{"compound": "monoclinic AgZnInTe3", "space_group": "Cm, No. 8", "method": "HSE", "theoretical Eg (direct) [eV]": 1.02}
{"compound": "Rb2W2O7", "space_group": "C2/c", "method": "HSE", "theoretical Eg (direct) [eV]": 6.10, "theoretical Eg (with SOC) [eV]": 6.01}